First-principles data

We ran r2SCAN+D3(BJ)+SOC on BiSbN2F2 (No. 15) (remark: doubtful: it includes the strain energy of another functional's geometry) and found that its energy of formation is -0.8 eV/atom. We ran GGA-PBE on half-Heusler ZrPtSn and found that its energy of formation is -1.0 eV/atom.